crystal  space group  case  theory  remark  result
TiPt$_{8}$  I4/mmm  (001) top surface, current along [100], single crystal with fully diffuse surfaces  r²SCAN + a Boltzmann size-effect model  not checked against measurements; its bulk resistivity comes from a calculation that missed its lab check  thin-film resistivity at 295 K and 5 nm thickness 21.4 μΩ-cm; thin-film resistivity at 295 K and 10 nm thickness 17.3 μΩ-cm; thin-film resistivity at 295 K and 20 nm thickness 15.0 μΩ-cm
polar orthorhombic ZrO$_{2}$ (space group Pca2₁)  -  (011) film at +3% biaxial strain, single domain, axis 1 the long one and 3 along the polarization as counted from fluorite  PBEsol  not checked against measurements  elastic tensor component C$_{11}$ 194 GPa; elastic tensor component C$_{22}$ 324 GPa; elastic tensor component C$_{33}$ 330 GPa; elastic tensor component C$_{23}$ 98 GPa; elastic tensor component C$_{13}$ 44 GPa; elastic tensor component C$_{12}$ 67 GPa
fourth transition state in the aqueous cleavage of the B-N bond of B(OH)2-NHBH2 (a cluster model of boron nitride) by HF with H3O⁺  -  3 further explicit waters, etchant at 1 mol/L, its parts already together, associative path; at this point: B-N breaks and H transfer  ωB97M-V/SMD//B3LYP-D4  -  WBI of the B–N bond to the leaving group 0.27; IAO atomic charge at the B centre 1.01 e; leaving N atom charge (IAO) -0.77 e
1 ML H(fcc)/Ru(0001)  -  N atom (in C6H18N3Sn; bonded to 2 C and Sn; one of 2 alike) of reacted Sn(NMe2)4 (split into C6H18N3Sn (on Ru) and C2H7N (with H from the slab, with no bond to the surface)), coverage 0.99 per nm²  RPBE ΔSCF on r²SCAN+rVV10 geometries  its lab check passed, but had no case like this; other products may be lower; a charge-transfer final state, so the main line may lie higher  N 1s binding energy (referenced to the Fermi level, calibrated to one measured line) 397.40 eV